* Mo₃S₃I (R3̄), Se incorporated on the I sublattice, 1 out of 4: HSE D(E) averaged from about 0.4 eV below to about 0.4 eV above E_F 0.367 states/eV per atom